In experiments on GaAs (cubic, F-43m), the density is 5.307 g/cm³ (single crystal). Within r2SCAN, SC16 gallium(III) arsenide (space group Pa3̄, no. 205) is found to have a unit-cell parameter a of 6.961 Å, a crystal density of 5.696 g/cc, a mean distance to the closest neighbouring atom of 2.413 Å, a shortest Ga–X distance (X in the first shell) of 2.413 Å and a maximum first-shell bond length around gallium of 2.512 Å.
When SiSSe (phase not stated) is measured, the density is 2.67 g/cm³ (orthorhombic, shock-synthesised, X-ray density). Within r2SCAN+D3(BJ), SiSSe (space group Cmmm, no. 65) is found to have a unit-cell parameter a of 8.536 Å, a b-axis lattice constant of 9.929 Å, a c of 3.505 Å, a crystal density of 3.111 g/cc, a mean distance to the closest neighbouring atom of 2.183 Å and a mean nearest-neighbour (NN) distance of silicon for a coordination number of 4 of 2.209 Å.
Within r2SCAN, K₂AuBr₂Cl₂ (space group Cmmm, no. 65) (-1.5% (001) biaxial strain) is found to have a unit-cell parameter a of 9.710 Å, a b-axis lattice constant of 10.62 Å, a c of 4.202 Å, a crystal density of 3.877 g/cc, a mean distance to the closest neighbouring atom of 2.696 Å and a shortest K–X distance (X in the first shell) of 3.219 Å.
Sn₆SiO₈ (space group F4̄3m, no. 216) (under 7.5 GPa) was studied in HSE06, where its unit-cell parameter a equals 9.938 Å, its crystal density equals 5.876 g/cc, its mean distance to the closest neighbouring atom equals 1.919 Å, its shortest Si–X distance (X in the first shell) equals 1.623 Å, its maximum first-shell bond length around silicon equals 1.623 Å and its relative change in volume ΔV/V_0 equals -12.20 %.
Within HSE06, RbScZnBr₆ (space group P312, no. 149) is found to have a unit-cell parameter a of 6.871 Å, a c of 7.766 Å, a crystal density of 3.531 g/cc, a mean distance to the closest neighbouring atom of 2.733 Å and a mean nearest-neighbour (NN) distance of bromine for a coordination number of 2 of 2.646 Å.
Within r2SCAN, Sc2O (space group I41/amd) is found to have a unit-cell parameter a of 4.370 Å, a c of 9.744 Å, a crystal density of 3.781 g/cc and a mean distance to the closest neighbouring atom of 2.192 Å.
Within HSE06, ordered CdSe₀.₆Te₀.₄ (space group Imm2, no. 44) (+1.6% (010) biaxial strain) is found to have a unit-cell parameter a of 4.536 Å, a b-axis lattice constant of 22.01 Å, a c of 6.403 Å, a crystal density of 5.477 g/cc, a mean distance to the closest neighbouring atom of 2.710 Å and a shortest Cd–X distance (X in the first shell) of 2.676 Å.
HfTiMoCu (space group F4̄3m, no. 216) was studied in r2SCAN, where its unit-cell parameter a equals 6.371 Å, its crystal density equals 9.909 g/cc and its mean distance to the closest neighbouring atom equals 2.759 Å.
LiPbSb (space group P4/nmm, no. 129) was studied in PBEsol, where its unit-cell parameter a equals 4.659 Å, its c equals 6.903 Å, its crystal density equals 7.444 g/cc and its mean distance to the closest neighbouring atom equals 2.918 Å.
As measured, CO (P213) has a = 5.64 Å (cubic) and a density of 1.028 g/cm³ (α, 21 K). Within rVV10, CO (space group P213) is found to have a unit-cell parameter a of 5.427 Å, a crystal density of 1.164 g/cc and a mean distance to the closest neighbouring atom of 1.136 Å.
Within r2SCAN, MgYSn₂ (space group P4/mmm, no. 123) is found to have a unit-cell parameter a of 4.755 Å, a c of 4.362 Å, a crystal density of 5.904 g/cc and a mean distance to the closest neighbouring atom of 3.226 Å.
As measured, unstrained SnO (tP4, P4/nmm) has a density of 6.45 g/cm³. stannous oxide (space group Pmn2₁, no. 31) (-2% (001) biaxial strain) was studied in r2SCAN+rVV10, where its unit-cell parameter a equals 3.237 Å, its b-axis lattice constant equals 5.642 Å, its crystal density equals 5.919 g/cc, its mean distance to the closest neighbouring atom equals 2.115 Å, its shortest O–X distance (X in the first shell) equals 2.115 Å and its maximum first-shell bond length around oxygen equals 2.115 Å.
Ni₂AuSn (space group Fm3̄m, no. 225) was studied in r2SCAN, where its unit-cell parameter a equals 6.138 Å, its crystal density equals 12.44 g/cc and its mean distance to the closest neighbouring atom equals 2.658 Å.
ZrTiNi₂Ge₄ (space group P4mm, no. 99) (under 20 GPa) was studied in r2SCAN, where its unit-cell parameter a equals 3.612 Å, its c equals 8.345 Å, its crystal density equals 8.342 g/cc, its mean distance to the closest neighbouring atom equals 2.462 Å, its shortest Ti–X distance (X in the first shell) equals 2.616 Å and its maximum first-shell bond length around titanium equals 2.719 Å.
As measured, RbN3 (I4/mcm) has a density of 2.79 g/cm³. Within r2SCAN, rubidium azide (space group P4/mmm, no. 123) is found to have a unit-cell parameter a of 3.740 Å, a c of 5.572 Å, a crystal density of 2.717 g/cc and a mean distance to the closest neighbouring atom of 1.660 Å.
Within HSE06, CdZn₃Se₂Te₂ (space group R3m, no. 160) (uniaxially strained by +0.75% along [112̄0]) is found to have a unit-cell parameter a of 4.252 Å, a c of 42.06 Å, a crystal density of 5.431 g/cc, a mean distance to the closest neighbouring atom of 2.565 Å, a shortest Te–X distance (X in the first shell) of 2.632 Å and a maximum first-shell bond length around tellurium of 2.756 Å.